Simulation summary

Q: What does LDA on r2SCAN+rVV10 geometries give for a free-standing slab model of the anatase (I41/amd) TiO<sub>2</sub> (112) surface containing 8 cation layers (bare) (remark: not checked against measurements; these methods wrongly put other TiO2 phases below rutile)?
A: The total energy minus that of the bulk rutile (P42/mnm) phase is 212.0 meV per cation and the bulk transformation energy from rutile (P42/mnm) to the polymorph from which the slab was cut is -35.8 meV per cation.